Computed values

| Formula | Symmetry | System | Functional | Result |
|---|---|---|---|---|
| ordered Sr$_2$MgSb$_{1.5}$As$_{0.5}$ | Cm | - | DFT (PBEsol) | bulk modulus K 37 GPa |
| Pb4MgS3Se2 | I4mm | on the lattice of Pb4CdS3Se2 | HSE06 hybrid DFT | theoretical bandgap 1.3 eV |
| Ga$_3$HfIr$_3$Mg$_3$Ti$_2$ | Imm2 | - | DFT (PBEsol) | bulk modulus K 158 GPa |
| GdO$_4$V | P4/nbm | uniaxial [110] strain of -3% | MACE-MPA-0+D3(BJ) (machine-learned potential) | E$_{strained}$ − E$_{unstrained}$ 4.811 meV atom⁻¹; applied uniaxial stress (σ > 0 for tension) -4.188 GPa |
| Fe$_3$Ge | Pm$\bar{3}$m | - | HSE06 hybrid DFT | lowest zone-centre optic mode frequency (negative when imaginary) 195.5 cm⁻¹ |
| ordered Hg$_{0.25}$Mg$_{0.75}$S | R3m | - | r2SCAN meta-GGA | hole effective mass (harmonic mean over directions) 0.503 m0 |
| AgCo$_2$Hf | P4/mmm | - | BEEF-vdW | bulk modulus K 156 GPa |
| KInSe2 | P-3m1 | - | optB88-vdW | conduction-band effective mass 0.13 m0 |